Al4N3Cl3, sheet, on the lattice of Ga4N3Cl3 / HSE06@PBE / calculated minimum direct energy gap: 4.533 eV
Hf3ZrO8 [Pmm2], under uniaxial strain of +3% in the [010] direction / LAK / calculated minimum direct energy gap: 4.970 eV